Computed values

OH-terminated α-cristobalite SiO₂(101) with 4.9 single Si-OH groups per nm², band of the O-H stretch of weakly hydrogen-bonded OH bonded to Si (the lower in wavenumber of 2 such; 2 modes per cell) at the reacting site before the step O-H* + SiMe3(OMe) → O-SiMe2(OMe)* + CH4, cell area 1.6 nm²; r2SCAN+rVV10 (remark: not checked against measurements); infrared intensity per cell for polarization perpendicular to the surface: 36 km/mol